Simulation summary

Within DFT (r2SCAN), substitutional Co on Ni sites at the Σ3 (111)[1$\bar{1}$0] STGB in CsCl-structured NiAl (solute coverage of 1.76 nm⁻²) (remark: not checked against measurements) is found to have a ΔE$_{seg}$, most stable site, referenced to the like site in bulk NiAl (negative for binding) of -0.06 eV.